Calculated properties

trigonal CsTa3O6(SeO3)2 [P-3m1] by PET-MAD corrected by r²SCAN, by heating in classical dynamics → lowest temperature at which the thermally averaged structure changes symmetry on heating in MD with a DFT-corrected force field 112 K
monoclinic Co4NiPt [C2/m] by DFT-r2SCAN → cell volume per atom 11.6 Å³ per atom
orthorhombic Li2MgH4 [Pbam] by DFT-r2SCAN → cell volume per atom 9.4 Å³ per atom
clinopyroxene CaMnSi2O6 by DFT-PBE → magnetization M 0.00 μ_B/atom
tetragonal Li2CdGeSe4 [I-42m] by HSEsol → formation energy from the elements -0.86 eV atom⁻¹
orthorhombic RbPd3As2 [Cmcm] by r²SCAN+rVV10 → cell volume per atom 21.6 Å³ per atom
hexagonal CsLaO2 [P63/mmc] by r²SCAN+rVV10 → shear modulus 32 GPa, Young's modulus 84 GPa
SrCe4O9 [I-4] by DFT-r2SCAN → formation energy from the elements -3.57 eV atom⁻¹
pyrite-type manganese diselenide [Pa-3] by r²SCAN+rVV10 → largest atom-resolved magnetic moment 4.31 μB, magnetization 0.00 T, energetic preference for ferromagnetism over the lowest-lying alternative ordering -114.4 meV per magnetic atom [measured: ordered moment = 5 μB (cubic, for Mn, 4.2 K); MnSe2 (P-3m1): saturation moment per atom = 1.3 μB (monolayer, film, approximate, MBE-grown on GaSe-seeded GaAs)]
tetragonal Cu2SiO4 [I-42m] by DFT-r2SCAN → magnetization M 0.00 μ_B/atom
hexagonal Zr10Pb3Bi5 [P-62m] by DFT-r2SCAN → mass density 10.06 g/cc, energy above the convex hull of competing phases 21 meV atom⁻¹, cohesion energy 4.68 eV atom⁻¹, DOS at the Fermi level 0.54 per eV per atom
monoclinic sodium germanate [C2/c], spin-paired calculation by DFT-r2SCAN → mass density 4.43 g/cc, cohesion energy 4.31 eV atom⁻¹ [measured: Na2GeO3 (monoclinic): density = 3.31 g/cm³]